Task: estimate the rev-vdW-DF2 result for the reaction N2H4* → 2 NH2* on Ru(0001) precovered with 1.9 (Cp) per nm² (1.59 nm² cell) (remark: this method missed its lab check on clean surfaces' barriers; the clean surface's cell may differ in width).
Answer: ΔΔE_TS (covered − clean, each vs. gas phase) 0.47 eV